Computed values

| Formula | Space group | Theory | Shear modulus [GPa] | Young's modulus [GPa] |
|---|---|---|---|---|
| ScZrRhSi2 | C2/m | r2SCAN | 91 | 228 |
| Na5Zr2F13 | C2/m | r2SCAN | 24 | 61 |
| SrSeO₄ | I4₁/a, tetragonal | r2SCAN | 35 | 92 |
| Ta₆O | C2/m, monoclinic | r2SCAN | 85 | 227 |
| Rb2Se5 | P212121 | r2SCAN+rVV10 | 8 | 22 |
| B2 LuMg | Pm-3m, cubic | r2SCAN | 31 | 76 |
| Ti₃V₂Ge₃ | P6₃/mcm, hexagonal | PBEsol | 70 | 183 |
| Zn2Si2As3P | C2 | r2SCAN | 51 | 127 |
| BiTiNbO₆ | P1, triclinic | r2SCAN | 60 | 154 |
| Ag₂FeSiSe₄ | Pmn2₁, orthorhombic | r2SCAN | 16 | 43 |
| LiMgIn | P6₃/mmc, hexagonal | r2SCAN | 23 | 58 |
| CaGa₂Al₂ | I4/mmm, tetragonal | r2SCAN | 35 | 88 |
| MgSnAsP | I2₁2₁2₁, orthorhombic | r2SCAN+rVV10 | 27 | 70 |
| La₃VO₆ | Cmc2₁, orthorhombic | r2SCAN+U | 45 | 120 |
| SrAuGa | Imm2, orthorhombic | r2SCAN | 23 | 60 |
| MgZnS₂ | Pmn2₁, orthorhombic | r2SCAN | 27 | 71 |
| Sr₂Au₃As | Fmmm, orthorhombic | r2SCAN+rVV10 | 24 | 64 |
| Sc₂ZnN | P6₃/mmc, hexagonal | PBEsol | 41 | 109 |
| TiV3 | Fm-3m | r2SCAN | 52 | 133 |
| Ti₆Ga₂C | P4/mmm, tetragonal | r2SCAN | 81 | 204 |
| Sc₃P₂Te | P6₃/mmc, hexagonal | r2SCAN | 63 | 153 |
| SrBiSb | P2₁/m, monoclinic | r2SCAN+rVV10 | 20 | 50 |
| Bi4Al7CrO18 | P2 | r2SCAN | 75 | 187 |
| Pd₃Se₄ | C2/m, monoclinic | r2SCAN | 18 | 49 |
| NiAl₂ | I4/mmm, tetragonal | r2SCAN | 78 | 193 |
| BiCo2O6 | P-31m | r2SCAN | 87 | 213 |
| Zr₂Se₃ | R-3, rhombohedral | r2SCAN | 43 | 108 |
| Mg₄ZnSe₅ | R3m, rhombohedral | r2SCAN | 19 | 51 |
| Na₂GeO₃ | Cmc2₁, orthorhombic | r2SCAN | 30 | 78 |
| CuCd₂BS₄ | I-4, tetragonal | r2SCAN | 31 | 84 |
| Mn₂Cr₃O₁₂ | P2₁/c, monoclinic | r2SCAN+U | 27 | 62 |
| Sc₃Ir₃GaGe₂ | P-62m, hexagonal | r2SCAN | 90 | 230 |